Calculated properties

- BaYCl$_5$ [C2/c]: r2SCAN+rVV10 field gradient Vzz (Ba) -6.69 ×10²¹ V/m², field gradient's asymmetry (Ba) 0.74, quadrupole coupling size (Ba) 38.2 MHz, highest NQR line (Ba) 20.8 MHz, field gradient Vzz (Y) 8.58 ×10²¹ V/m², field gradient's asymmetry (Y) 0.66
- Mn2Pd3Pt2 [C2/m]: r²SCAN field gradient Vzz (Mn) 1.38 ×10²¹ V/m², field gradient's asymmetry (Mn) 0.95, quadrupole coupling size (Mn) 11.0 MHz, highest NQR line (Mn) 2.93 MHz
- RbB$_3$O$_5$ [P2$_1$2$_1$2$_1$]: r²SCAN field gradient Vzz (Rb) 5.47 ×10²¹ V/m², field gradient's asymmetry (Rb) 0.19, quadrupole coupling size (Rb) 17.6 MHz, highest NQR line (Rb) 8.87 MHz
- ordered Rb$_{0.25}$K$_{0.75}$ZnCl$_3$ [R32]: r2SCAN+rVV10 field gradient Vzz (Rb) 0.46 ×10²¹ V/m², field gradient's asymmetry (Rb) 0.00, quadrupole coupling size (Rb) 1.48 MHz, highest NQR line (Rb) 0.739 MHz, field gradient Vzz (K) 0.23 ×10²¹ V/m², field gradient's asymmetry (K) 0.95
- Sr$_2$Rh$_3$AuBi$_4$ [P$\bar{4}$m2]: r2SCAN+rVV10 field gradient Vzz (Sr) -0.61 ×10²¹ V/m², field gradient's asymmetry (Sr) 0.61, quadrupole coupling size (Sr) 4.52 MHz, highest NQR line (Sr) 0.731 MHz
- InCrBr$_6$ [C2]: r2SCAN+U+rVV10 field gradient Vzz (In) 1.25 ×10²¹ V/m², field gradient's asymmetry (In) 0.42, quadrupole coupling size (In) 23.3 MHz, highest NQR line (In) 3.82 MHz, field gradient Vzz (Cr) -0.26 ×10²¹ V/m², field gradient's asymmetry (Cr) 0.08
- YCo$_2$NiGa$_4$ [R$\bar{3}$m]: r²SCAN field gradient Vzz (Ni) -1.15 ×10²¹ V/m², field gradient's asymmetry (Ni) 0.19, quadrupole coupling size (Ni) 4.52 MHz, highest NQR line (Ni) 2.27 MHz
- CsLa(SeO$_4$)$_2$ [P$\bar{3}$]: r²SCAN field gradient Vzz (Cs) 5.31 ×10²¹ V/m², field gradient's asymmetry (Cs) 0.00, quadrupole coupling size (Cs) 0.440 MHz, highest NQR line (Cs) 0.094 MHz, field gradient Vzz (La) -7.88 ×10²¹ V/m², field gradient's asymmetry (La) 0.00
- Nb$_2$IrGa [Pmmm]: r²SCAN field gradient Vzz (Nb) -3.36 ×10²¹ V/m², field gradient's asymmetry (Nb) 0.59, quadrupole coupling size (Nb) 26.0 MHz, highest NQR line (Nb) 4.20 MHz, field gradient Vzz (Ga) 6.16 ×10²¹ V/m², field gradient's asymmetry (Ga) 1
- Ag$_3$Sc$_3$HfSe$_8$ [R$\bar{3}$m]: r²SCAN field gradient Vzz (Hf) -0.111 ×10²¹ V/m², field gradient's asymmetry (Hf) 0.00, quadrupole coupling size (Hf) 9.04 MHz, highest NQR line (Hf) 1.94 MHz
- Sr2Pd3Cu [R-3m]: r²SCAN field gradient Vzz (Sr) 0.05 ×10²¹ V/m², field gradient's asymmetry (Sr) 0.00, quadrupole coupling size (Sr) 0.370 MHz, highest NQR line (Sr) 0.062 MHz, field gradient Vzz (Pd) -12.7 ×10²¹ V/m², field gradient's asymmetry (Pd) 0.47
- RbCd$_2$InBr$_6$ [C2/c]: r2SCAN+rVV10 field gradient Vzz (Rb) 1.91 ×10²¹ V/m², field gradient's asymmetry (Rb) 0.19, quadrupole coupling size (Rb) 6.16 MHz, highest NQR line (Rb) 3.10 MHz, field gradient Vzz (Cd) -8.14 ×10²¹ V/m², field gradient's asymmetry (Cd) 0.65
- Tl$_2$ScNb$_6$Cl$_{18}$ [R$\bar{3}$]: r²SCAN field gradient Vzz (Nb) -5.74 ×10²¹ V/m², field gradient's asymmetry (Nb) 0.44, quadrupole coupling size (Nb) 44.4 MHz, highest NQR line (Nb) 7.28 MHz
- CsCdAlSb$_2$ [Cmme]: r2SCAN+rVV10 field gradient Vzz (Cs) 2.43 ×10²¹ V/m², field gradient's asymmetry (Cs) 0.54, quadrupole coupling size (Cs) 0.202 MHz, highest NQR line (Cs) 0.042 MHz, field gradient Vzz (Cd) -30.6 ×10²¹ V/m², field gradient's asymmetry (Cd) 0.10
- Ag$_2$InGeSe$_4$ [Pmn2$_1$]: r2SCAN+rVV10 field gradient Vzz (Ge) -1.48 ×10²¹ V/m², field gradient's asymmetry (Ge) 0.02, quadrupole coupling size (Ge) 7.02 MHz, highest NQR line (Ge) 1.17 MHz
- Ca$_2$Zn$_6$Ge$_3$ [P$\bar{6}$2m]: r²SCAN field gradient Vzz (Ca) -0.17 ×10²¹ V/m², field gradient's asymmetry (Ca) 0.00, quadrupole coupling size (Ca) 0.169 MHz, highest NQR line (Ca) 0.036 MHz, field gradient Vzz (Ge) -4.27 ×10²¹ V/m², field gradient's asymmetry (Ge) 0.63
- PtAuInTe$_3$ [Cmcm]: r2SCAN+rVV10 field gradient Vzz (In) 10.9 ×10²¹ V/m², field gradient's asymmetry (In) 0.15, quadrupole coupling size (In) 203 MHz, highest NQR line (In) 33.7 MHz
- Sc$_8$Fe$_2$Pt [C2/m]: r²SCAN field gradient Vzz (Fe) 1.25 ×10²¹ V/m², field gradient's asymmetry (Fe) 0.40
- YSc$_3$Ni$_2$ [C2/m]: r²SCAN field gradient Vzz (Y) 4.51 ×10²¹ V/m², field gradient's asymmetry (Y) 0.04
- Cs2URu3O12 [R-3m]: r²SCAN field gradient Vzz (Cs) -0.74 ×10²¹ V/m², field gradient's asymmetry (Cs) 0.30, quadrupole coupling size (Cs) 0.062 MHz, highest NQR line (Cs) 0.013 MHz, field gradient Vzz (Ru) -8.08 ×10²¹ V/m², field gradient's asymmetry (Ru) 0.49
- Li3As [P63/mmc]: r²SCAN field gradient Vzz (As) 2.72 ×10²¹ V/m², field gradient's asymmetry (As) 0.00, quadrupole coupling size (As) 20.5 MHz, highest NQR line (As) 10.2 MHz
- In4GaSn [P4/mmm]: r²SCAN field gradient Vzz (Ga) -0.74 ×10²¹ V/m², field gradient's asymmetry (Ga) 0.00, quadrupole coupling size (Ga) 3.04 MHz, highest NQR line (Ga) 1.52 MHz, field gradient Vzz (Sn) 1.61 ×10²¹ V/m², field gradient's asymmetry (Sn) 0.00
- CsZnBe$_3$F$_9$ [P$\bar{6}$c2]: r²SCAN field gradient Vzz (Cs) 9.42 ×10²¹ V/m², field gradient's asymmetry (Cs) 0.00, quadrupole coupling size (Cs) 0.781 MHz, highest NQR line (Cs) 0.167 MHz, field gradient Vzz (Zn) -0.94 ×10²¹ V/m², field gradient's asymmetry (Zn) 0.00
- SrAg$_2$In$_4$ [Pnma]: r²SCAN field gradient Vzz (Sr) 2.48 ×10²¹ V/m², field gradient's asymmetry (Sr) 0.58, quadrupole coupling size (Sr) 18.3 MHz, highest NQR line (Sr) 2.96 MHz